Simulation summary

Formula	Functional	Remark	Result
Pt deposited on amorphous Al₂O₃	DFT-r2SCAN	a learned potential made the glass; this method failed a lab check: effective work function on HfO₂	effective gate work function φm,eff 5.492 eV
crystalline RuZn on amorphous Al2O3 with 4.5 O/nm² between them	DFT-r2SCAN	a learned potential made the glass; this method failed its lab check	effective gate work function φm,eff 5.425 eV
Mo₃Ir deposited on amorphous SiO₂	DFT-r2SCAN	a learned potential made the glass	effective gate work function φm,eff 4.266 eV; work function of the metal surface exposed by separating the interface 4.201 eV
CoRh deposited on amorphous HfO₂	DFT-r2SCAN	a learned potential made the glass; this method failed a lab check: effective work function on HfO₂	effective gate work function φm,eff 4.617 eV
crystalline IrTc on amorphous Al2O3 with 4.5 O/nm² between them	DFT-r2SCAN	a learned potential made the glass; this method failed its lab check	effective gate work function φm,eff 5.385 eV
crystalline Nb₃WC₄ deposited on amorphous HfSiO₄, with 2 O/nm² at the interface	DFT-r2SCAN	a learned potential made the glass; this method failed its lab check	effective gate work function φm,eff 5.131 eV
crystalline Re₃W deposited on amorphous HfO₂, with 4.5 O/nm² at the interface	DFT-r2SCAN	a learned potential made the glass; this method failed its lab check	effective gate work function φm,eff 4.511 eV
crystalline TaVN₂ deposited on amorphous Al₂O₃, with 4.5 O/nm² at the interface	DFT-r2SCAN	a learned potential made the glass; this method failed its lab check	effective gate work function φm,eff 5.187 eV
In₃Rh deposited on amorphous HfSiO₄	DFT-r2SCAN	a learned potential made the glass; this method failed a lab check: effective work function on HfO₂	effective gate work function φm,eff 4.271 eV
crystalline HfW deposited on amorphous ZrO₂	DFT-r2SCAN	a learned potential made the glass; this method failed its lab check	effective gate work function φm,eff 3.775 eV
largely disordered IrTi deposited on amorphous HfO₂, with 2 O/nm² at the interface	DFT-r2SCAN	a learned potential made the glass; this method failed its lab check	effective gate work function φm,eff 4.207 eV
PtSr deposited on amorphous HfSiO₄	DFT-r2SCAN	a learned potential made the glass; this method failed a lab check: effective work function on HfO₂	effective gate work function φm,eff 3.738 eV
Ta₃Hf deposited on amorphous SiO₂	DFT-r2SCAN	a learned potential made the glass	effective gate work function φm,eff 3.853 eV; work function of the metal surface exposed by separating the interface 3.558 eV; work of separation W_sep without relaxation 3.076 J/m2
crystalline RuTi on amorphous HfO2 with 4.5 O/nm² between them	DFT-r2SCAN	a learned potential made the glass; this method failed its lab check	effective gate work function φm,eff 4.200 eV
crystalline Hf₃MoC₄ deposited on amorphous HfO₂, with 4.5 O/nm² at the interface	DFT-r2SCAN	a learned potential made the glass; this method failed its lab check	effective gate work function φm,eff 3.773 eV
largely disordered AlZr on amorphous ZrO2 with 7 O/nm² between them	DFT-r2SCAN	a learned potential made the glass; this method failed its lab check	effective gate work function φm,eff 3.651 eV
crystalline Hf₃AlN₄ deposited on amorphous Al₂O₃, with 2 O/nm² at the interface	DFT-r2SCAN	a learned potential made the glass; this method failed its lab check	effective gate work function φm,eff 3.601 eV
crystalline MoC deposited on amorphous Al₂O₃, with 7 O/nm² at the interface	DFT-r2SCAN	a learned potential made the glass; this method failed its lab check	effective gate work function φm,eff 5.162 eV
crystalline MgMo deposited on amorphous Al₂O₃, with 2 O/nm² at the interface	DFT-r2SCAN	a learned potential made the glass; this method failed its lab check	effective gate work function φm,eff 3.514 eV
crystalline MoVN2 on amorphous Al2O3 with 4.5 O/nm² between them	DFT-r2SCAN	a learned potential made the glass; this method failed its lab check	effective gate work function φm,eff 5.523 eV
largely disordered TlW deposited on amorphous HfO₂, with 2 O/nm² at the interface	DFT-r2SCAN	a learned potential made the glass; this method failed its lab check	effective gate work function φm,eff 4.209 eV
largely disordered Al₃Ni deposited on amorphous ZrO₂, with 7 O/nm² at the interface	DFT-r2SCAN	a learned potential made the glass; this method failed its lab check	effective gate work function φm,eff 3.670 eV
Ti₃Ag deposited on amorphous HfO₂	DFT-r2SCAN	a learned potential made the glass; this method failed a lab check: effective work function on HfO₂	effective gate work function φm,eff 3.586 eV
crystalline NbTaC₂ deposited on amorphous Al₂O₃, with 2 O/nm² at the interface	DFT-r2SCAN	a learned potential made the glass; this method failed its lab check	effective gate work function φm,eff 4.932 eV